Simulation summary

With RPBE//r2SCAN+rVV10, we obtain for the reaction Al(en)* + 3 F* → Al vacancy + AlF3(en)(g) (en = ethylenediamine) at a top Al atom (originally bonded to 6 F) on α-AlF3(01-12) at its sixfold site (1.92 nm² cell) (remark: not checked against measurements) a desorption energy of the etch product of 4.05 eV.

With ωB97M-V//r2SCAN+rVV10, we obtain for the reaction Hf(NMe2)4* → Hf vacancy + Hf(NMe2)4(g) at a top Hf atom (originally bonded to 6 F; already out on the surface, 6.3 Å from its lattice site) on F-covered monoclinic HfO2(-111), 18.3 F atoms/nm² (reconstructed surface, 1.31 nm² cell) (remark: not checked against measurements; includes a rearrangement of the surface; the surface has many rebuilt forms, and lower ones may exist; the surface is metastable, as it has a lower form) a desorption energy of the etch product of 3.60 eV.